DFT results

Crystal & Space group & Case & Method & Result & measured \\
\hline
ZrNbN2 & P4/mmm & uniaxial strain ∥ [110]: -2% & PET-OMat-S (machine-learned potential) & lowest optical phonon at the zone centre (negative if imaginary) -69.76 cm⁻¹ & - \\
CaPbC2O6 & R-3 & - & LDA+U & lowest optical phonon at the zone centre (negative if imaginary) -39.53 cm⁻¹ & - \\
PtNiSi2 & Pmc2_1 & P = 5 GPa & PET-OMAD-S (machine-learned potential) & lowest optical phonon at the zone centre (negative if imaginary) 80.83 cm⁻¹ & - \\
wurtzite CuI & P63mc & +1% uniaxial strain along [0001] & GGA-PBE & lowest optical phonon at the zone centre (negative if imaginary) 41.75 cm⁻¹ & - \\
LiLaSn2O6 & I-42m & - & SevenNet-0 (machine-learned potential) & lowest optical phonon at the zone centre (negative if imaginary) -179.3 cm⁻¹ & - \\
Cu2HgSiSe4 & I-4 & - & MACE-MPA-0+D3(BJ) (machine-learned potential) & lowest optical phonon at the zone centre (negative if imaginary) 41.48 cm⁻¹ & - \\
hcp Pd & - & - & GGA-PBEsol & lowest optical phonon at the zone centre (negative if imaginary) 68.87 cm⁻¹ & - \\
TaWMoS6 & - & 2D form, in-plane strain: +1.2%, biaxial & r²SCAN & lowest optical phonon at the zone centre (negative if imaginary) 92.98 cm⁻¹ & - \\
HfWN2 & P3m1 & - & PET-OMat-S (machine-learned potential) & lowest optical phonon at the zone centre (negative if imaginary) 101.1 cm⁻¹ & - \\
SiAl7 & P4/mmm & - & GGA-PBEsol & lowest optical phonon at the zone centre (negative if imaginary) 135.1 cm⁻¹ & - \\
Ni3Cu3Sn2 & R-3m & - & SevenNet-l3i5 (machine-learned potential) & lowest optical phonon at the zone centre (negative if imaginary) 28.91 cm⁻¹ & - \\
TiSe & P6_3/mmc & (0001) biaxial strain, ε = -1.2% & GGA-PBEsol & lowest optical phonon at the zone centre (negative if imaginary) 176.6 cm⁻¹ & - \\
YHf2Zr & Pmm2 & +2.4% uniaxial strain along [001] & r²SCAN & lowest optical phonon at the zone centre (negative if imaginary) 71.29 cm⁻¹ & - \\
ScAg2 & I4/mmm & +0.5% uniaxial strain along [110] & GGA-PBE & lowest optical phonon at the zone centre (negative if imaginary) 116.6 cm⁻¹ & - \\
ScAlO3 & Pm-3m & - & GGA-PBE & lowest optical phonon at the zone centre (negative if imaginary) -263.7 cm⁻¹ & - \\
Au4NF & P-43m & P = 10 GPa & PET-MAD-S 1.6 (machine-learned potential) & lowest optical phonon at the zone centre (negative if imaginary) 17.09 cm⁻¹ & - \\
chalcopyrite CdSnP2 & I-42d & - & MACE-MPA-0 (machine-learned potential) & lowest optical phonon at the zone centre (negative if imaginary) 52.41 cm⁻¹ & - \\
PbSrTi2O6 & P4mm & same cell size and shape as BaSrTi2O6 & GGA-PBE & lowest optical phonon at the zone centre (negative if imaginary) -107.7 cm⁻¹; mean electronic relative permittivity 6.490; long-wavelength refractive index (mean over directions) 2.548; birefringence (extraordinary less ordinary index) -0.179 & Pb0.5Sr0.5TiO3 (alloy): refractive index 2.27 (film, at 532 nm) \\
Cr3CoPdNi & P4mm & - & PET-OMat-S (machine-learned potential) & lowest optical phonon at the zone centre (negative if imaginary) 108.1 cm⁻¹ & - \\
ZrTiS4 & P-3m1 & - & PBE+D3(BJ) & lowest optical phonon at the zone centre (negative if imaginary) 39.96 cm⁻¹ & - \\
Ga4AlP2As3 & R3m & - & PET-OMat-S (machine-learned potential) & lowest optical phonon at the zone centre (negative if imaginary) 45.54 cm⁻¹ & - \\
Hf2ZrTiN4 & Cm & - & PET-MAD-S 1.6 (machine-learned potential) & lowest optical phonon at the zone centre (negative if imaginary) 115.5 cm⁻¹ & - \\
Ni3Fe3Sn2 & P-6m2 & - & MACE-MPA-0 (machine-learned potential) & lowest optical phonon at the zone centre (negative if imaginary) 84.84 cm⁻¹ & - \\
BeCdHgSe3 & P3m1 & - & PET-OMat-S (machine-learned potential) & lowest optical phonon at the zone centre (negative if imaginary) 22.29 cm⁻¹ & - \\
BN & P-6m2 & (0001) biaxial strain, ε = -1% & LDA & lowest optical phonon at the zone centre (negative if imaginary) 43.28 cm⁻¹ & - \\
Ta3Mo3N4 & P4mm & uniaxial strain ∥ [110]: +1% & r²SCAN & lowest optical phonon at the zone centre (negative if imaginary) 68.24 cm⁻¹ & - \\
Ga3Al2As4Sb & R3m & - & GFN1-xTB (tight binding) & lowest optical phonon at the zone centre (negative if imaginary) 16.98 cm⁻¹ & - \\
H2ZnO2 & - & 2D form & PET-OMat-S (machine-learned potential) & lowest optical phonon at the zone centre (negative if imaginary) 202.5 cm⁻¹ & - \\
Mg3HfSn2O9 & P4/mmm & - & SevenNet-l3i5 (machine-learned potential) & lowest optical phonon at the zone centre (negative if imaginary) -274.3 cm⁻¹ & - \\
NiAs-type TiAs & P63/mmc & - & PET-OMAD-S (machine-learned potential) & lowest optical phonon at the zone centre (negative if imaginary) 180.7 cm⁻¹ & - \\
Sc2O2Te & I4/mmm & - & SevenNet-0 (machine-learned potential) & lowest optical phonon at the zone centre (negative if imaginary) 43.98 cm⁻¹ & - \\
LaB2 & P6/mmm & (11-20) biaxial strain, ε = -1.5% & PET-MAD-S 1.6 (machine-learned potential) & lowest optical phonon at the zone centre (negative if imaginary) 247.7 cm⁻¹ & - \\